Simulation summary

compound, system, theory, remark, result
"SiO2(0001) (α-quartz, bare, siloxane termination)", "reaction NH3 → NH2* + H* (dissociative adsorption), 1.44 nm² supercell", r2SCAN+rVV10, this method missed its lab check on barriers; another bond may react more easily; may be largely strain; the saddle may be that of another motion, "intrinsic activation energy (adsorbed state to transition state) 2.27 eV; transition-state energy relative to the separated reactants 2.06 eV; Ea,rev 0.39 eV; overall energy barrier (largest rise from any state to a subsequent one) 2.27 eV"
"aqueous oxidation of the Si-Si bond of SiF-Si at a corner of a ten-atom cage cut from silicon and capped with H, as on a (111) face (a cluster model of silicon) by peracetic acid with HF", "extra explicit H2O: 3, etchant: 1 M and preassociated, oxidation: multistep", ωB97M-V/C-PCM//B3LYP-D4, this method missed its lab check; the change with temperature is unreliable, log10 of the Eyring rate constant per bond (s⁻¹) at 80 °C and 1 M preassociated etchant -2.7